crystal  symmetry  method  average volume per atom [A^3/atom]
trigonal BaNiTeO₆  P312, no. 149  r2SCAN+rVV10  14.2